Calculated properties

With DFT-LDA, we obtain for the (103) surface of Ta5Mo [P4/mmm] a work function of 4.96 eV.
Calculations on ZnHfO₃ [R3̄c, No. 167] with HSE yield a calculated E_g of 5.21 eV.
With r2SCAN+rVV10, we obtain for Ca3Pd2 [R-3] a magnetization M of 0.00 Bohr magnetons per atom.
With r2SCAN+rVV10, we obtain for RbTiSe2 [C2/c] (remark: the magnetic order is undecided) a maximum atomic magnetic moment μ_max of 0.78 Bohr magnetons, a spontaneous magnetization of 0.00 T and a ferromagnetic stabilization energy relative to the lowest competing magnetic order of 0.0 meV per magnetic atom.
With GGA-PBEsol, we obtain for a (211)-oriented Li₃Nd₃Te₂O₁₂ surface [Ia3̄d, No. 230] an E_surf of 1.33 J/m2.
Calculations on a (111)-oriented LaAgSb₂ surface [P4/nmm, No. 129] with r2SCAN+rVV10 yield an E_surf of 0.98 J/m2.
With r2SCAN+rVV10, we obtain for Y₂IrO₆ [P2₁/c, No. 14] a compression modulus of 92 GPa.
Calculations on a (100)-oriented C15 CaIr₂ surface with r²SCAN yield a work function of 3.84 eV.
Calculations on PrCoAl₄ [Pmma, No. 51] with r²SCAN yield a formation energy per atom of -0.50 eV atom⁻¹.
Calculations on VFe₁₄Al [Cmmm, No. 65] (double counting: fixed, kelvin: 600) with r2SCAN+DMFT at 600 K with a fixed double counting, paramagnetic yield a DMFT bandgap E_g in the PM phase of 0.0 eV and a largest PM-state long-lived site magnetic moment along one axis calculated with DMFT of 2.05 Bohr magnetons.
With r²SCAN, we obtain for ZrTaN3 [Pnma] a compression modulus of 284 GPa.
Calculations on HfZr₂N₂H [P3̄m1, No. 164] with r2SCAN+rVV10 (remark: the magnetic order is undecided) yield a magnetization M of 0.04 Bohr magnetons per atom.
Calculations on interstitial O in Ga₂SiTe [I4̄2d, No. 122] with r2SCAN+rVV10 yield a V(host + one O atom) − V(host) of 14.1 Å3 and a M_tot(host cell + one O atom) − M_tot(host cell) of 0.00 Bohr magnetons.
With r²SCAN, we obtain for FeGaSi [I4mm, No. 107] a formation energy per atom of -0.03 eV atom⁻¹.
With r²SCAN, we obtain for Fe₅Si [P3̄m1, No. 164] a rigidity modulus of 50 GPa and an elastic modulus (E) of 138 GPa.
With r²SCAN, we obtain for a (100)-oriented Ge₂SiO₆ surface [Ibam, No. 72] an E_surf of 1.18 J/m2.
With r2SCAN+rVV10, we obtain for luzonite Ga₀.₇₅Al₀.₂₅As [P4̄3m, No. 215] a ρ of 4.93 g/cm^3, an energy above the convex hull of competing phases of 3 meV per atom and a cohesive energy E_c of 3.61 eV atom⁻¹.
With HSE, we obtain for PrSnH [Cmcm, No. 63] (remark: 4f levels left out) a calculated E_g of 0.00 eV.
With r2SCAN+rVV10, we obtain for Sc2TeS2 [Immm] a mean atomic volume of 24.9 Å^3/atom.
Calculations on Zr3SiN [Cmcm] with r²SCAN yield a rigidity modulus of 103 GPa and an elastic modulus (E) of 258 GPa.
Calculations on Sr₂Au₃In₂ [Cmcm, No. 63] with r²SCAN yield a magnetization M of 0.00 Bohr magnetons per atom.
Calculations on Bi₇FeSb₂₄S₄₈ [P1, No. 1] with r2SCAN+rVV10 yield a ρ of 4.96 g/cm^3, an energy above the convex hull of competing phases of 36 meV per atom and a cohesive energy E_c of 3.29 eV atom⁻¹.
Calculations on CaZrV2O8 [I-4m2] with r²SCAN yield an electronic part of the relative permittivity at the r²SCAN level of 4.39.
Calculations on SrCu₄Al₂ [I4/mcm, No. 140] with r²SCAN yield a mean atomic volume of 16.3 Å^3/atom.
Calculations on Cd₂ZnTe₃ [Cc, No. 9] with r2SCAN+rVV10 yield a donor level depth E_C − E_D (hydrogenic model) of 12.3 meV, an effective Bohr radius of a hydrogenic donor of 55.3 Å and a static permittivity ε_s in the screened Coulomb potential of a point charge of 10.5.
With HSE, we obtain for Tm₂PbTe [R3̄m, No. 166] (remark: 4f levels left out) a calculated E_g of 0.00 eV.
Calculations on a (001)-oriented LiTiVO₄ surface [Imma, No. 74] with r2SCAN+U+rVV10 yield a VBM depth below vacuum of 4.27 eV.
Calculations on ordered Mg₀.₂Zn₀.₈S [P3m1, No. 156] with r²SCAN yield an energy separation to the next conduction band at the CBM of 0.53 eV, a smallest energy separation to the next band among states near the valence band maximum of 0.00 eV, a smallest principal effective mass of holes of 0.94 m_0, a depth of the highest opposite-spin valence state below the valence band maximum of 0.00 eV and a separation ΔE between the top valence band and the next lower band at the hole band edge of 0.00 eV.
Calculations on Zr₃Co [P3̄m1, No. 164] with r²SCAN yield a formation energy per atom of 0.15 eV atom⁻¹.
Calculations on Sc₂MoO₆ [P4₂/mnm, No. 136] with DD-RSH-CAM with spin-orbit coupling yield a calculated E_g of 3.79 eV.
With r²SCAN, we obtain for In12V3ReO28 [Imm2] a magnetization M of 0.00 Bohr magnetons per atom.
Calculations on Ni6ZnGa8 [R-3] with r²SCAN (remark: +1.26 eV on another face) yield a r2SCAN adsorption energy of H relative to that of CO of 1.05 eV.